Calculated properties

formula  symmetry  case  functional  remark  result
BaTe₂O₆  Cmcm, #63  -  r2SCAN  -  crystal density 6.12 g/cm^3; decomposition energy ΔEd (compound minus competing phases) -21 meV per atom; cohesion energy 4.30 eV/atom
Pd₈Si(3 0 1)  I4/mmm, #139  -  r2SCAN  -  r²SCAN adsorption energy of CO -2.028 eV
LaPr15I16O80  C2  -  HSE06  4f levels left out  computed bandgap 3.13 eV
Mg₃SeS₂  Cc, #9  -  HSE06  -  computed bandgap 4.14 eV
Ho₅Os₂Te₂(0 1 0)  Cmcm, #63  -  r2SCAN  -  surface energy per unit area 0.54 J m⁻²
LaMgGa(0001)  P-62m, #189  sites: 1  RPA, on RPBE's structures  -  RPA adsorption energy of N -1.73 eV
Ti₆CO₂(10-10)  P-31m, #162  -  r2SCAN  -  work function Φ 3.16 eV
Zr₂Ti₃Ge₄(1 2 1)  Pnma, #62  -  r2SCAN  -  surface energy per unit area 1.91 J m⁻²